Within DFT (r2SCAN), a neutral Ti-on-Hf antisite in HfTiInAl [P4mm] (32-atom cell) is found to have a mean outward shift of the defect site's first shell of neighbours of -0.030 Å and a largest shift of a host atom of 0.043 Å.
Within r2SCAN+D3(BJ)-ATM, a neutral Ga-site vacancy (site 3 of 5) in monoclinic As<sub>2</sub>Ga<sub>5</sub>InP<sub>4</sub> [Cm] (supercell size: 36 atoms) is found to have a theoretical widest gap near the Fermi level of 0.993 eV and a theoretical gap between filled and empty levels of 0.000 eV.